formula  case  method  remark  result
polar orthorhombic (Pca21) HfO2 with Sn on 6.25% of the cation sites  (111) film at +2% biaxial strain, one quasi-random Hf30Sn2O64 cell, lowest unconstrained path found for polarization reversal in 32 formula units  GGA-PBEsol  not checked against measurements  ΔE_sw (switching barrier) 37.7 meV per formula unit
polar orthorhombic (Pca21) ZrO2 with N on 3.12% of the anion sites and compensating vacancies on 1.56% of the O sites  (111) film at 0% biaxial strain, Zr32O61N2 cell, uniform polarization reversal with the polar and spacer layers swapping roles  DFT-LDA  not checked against measurements  ΔE_sw (switching barrier) 50.8 meV per formula unit; E_reversed − E_initial (dopants fixed in place) 36.4 meV per formula unit; spontaneous polarization P_s (half the switched charge along c) 53.3 μC/cm²
polar orthorhombic (Pca21) HfO2 with Gd on 12.5% of the cation sites and compensating vacancies on 3.12% of the O sites  (001) film at 0% biaxial strain, one quasi-random Hf28Gd4O62 cell, uniform polarization reversal through the tetragonal structure  r2SCAN+rVV10  not checked against measurements  ΔE_sw (switching barrier) 45.5 meV per formula unit; E_reversed − E_initial (dopants fixed in place) 41.7 meV per formula unit; spontaneous polarization P_s (half the switched charge along c) 37.0 μC/cm²
polar o-phase of ZrO2 (Pca2₁)  (101) film at +1% biaxial strain, uniform polarization reversal through the tetragonal structure  r2SCAN meta-GGA  not checked against measurements  ΔE_sw (switching barrier) 35.6 meV per formula unit; spontaneous polarization P_s (half the switched charge along c) 48.7 μC/cm²
Mg and Sn co-doped wurtzite AlN (16.7% and 16.7% of cation sites, respectively)  stress-free, one quasi-random Al32Mg8Sn8N48 cell, lowest unconstrained path found for polarization reversal in 48 formula units  GGA-PBEsol  not checked against measurements  ΔE_sw (switching barrier) 71.0 meV per formula unit
polar orthorhombic (Pca21) ZrO2 with Zn on 3.12% of the cation sites and compensating vacancies on 1.56% of the O sites  (001) film at 0% biaxial strain, one quasi-random Zr31ZnO63 cell, lowest unconstrained path found for polarization reversal in 32 formula units  r2SCAN meta-GGA  not checked against measurements  ΔE_sw (switching barrier) 26.7 meV per formula unit
Gd- and F-doped o-Hf0.5Zr0.5O2 (Pca2₁), Gd on 12.5% of cation sites and F on 6.25% of anion sites  stress-free, one quasi-random Hf14Zr14Gd4O60F4 cell, uniform polarization reversal with oxygen crossing the cation planes, through Pbcm  DFT-LDA  not checked against measurements  ΔE_sw (switching barrier) 140.9 meV per formula unit; E_reversed − E_initial (dopants fixed in place) 2.1 meV per formula unit; spontaneous polarization P_s (half the switched charge along c) 64.2 μC/cm²
Sr and Sn co-doped wurtzite GaN (12.5% and 12.5% of cation sites, respectively)  stress-free, one quasi-random Ga36Sr6Sn6N48 cell, uniform polarization reversal through the layered hexagonal structure  GGA-PBEsol  not checked against measurements  ΔE_sw (switching barrier) 357.9 meV per formula unit; E_reversed − E_initial (dopants fixed in place) -5.1 meV per formula unit; spontaneous polarization P_s (half the switched charge along c) 120.4 μC/cm²
polar orthorhombic (Pca21) ZrO2 with Y on 6.25% of the cation sites and H on 3.12% of the anion sites  stress-free, one quasi-random Zr30Y2O62H2 cell, uniform polarization reversal through the tetragonal structure  r2SCAN+rVV10  not checked against measurements  ΔE_sw (switching barrier) 41.1 meV per formula unit; E_reversed − E_initial (dopants fixed in place) 17.5 meV per formula unit; spontaneous polarization P_s (half the switched charge along c) 49.2 μC/cm²
Lu-doped polar orthorhombic ZrO2 (Pca2₁) with Lu on 6.25% of cation sites and charge-compensating vacancies on 1.56% of O sites  (111) film at -2% biaxial strain, one quasi-random Zr30Lu2O63 cell, uniform polarization reversal through the tetragonal structure  HSE06 on r2SCAN+rVV10 geometries  not checked against measurements; probably an upper bound  ΔE_sw (switching barrier) 23.3 meV per formula unit
Zn and Hf co-doped wurtzite GaN (8.33% and 8.33% of cation sites, respectively)  (0001) film at -2% biaxial strain, one quasi-random Ga40Zn4Hf4N48 cell, lowest unconstrained path found for polarization reversal in 48 formula units  HSE06 on r2SCAN+rVV10 geometries  not checked against measurements  ΔE_sw (switching barrier) 104.9 meV per formula unit
polar Pca2₁ HfO2 with cation-site fractions of 3.12% Mg and 6.25% Nb  stress-free, one quasi-random Hf29Nb2MgO64 cell, uniform polarization reversal through the tetragonal structure  r2SCAN+rVV10  not checked against measurements  ΔE_sw (switching barrier) 71.1 meV per formula unit; E_reversed − E_initial (dopants fixed in place) -1.0 meV per formula unit; spontaneous polarization P_s (half the switched charge along c) 54.0 μC/cm²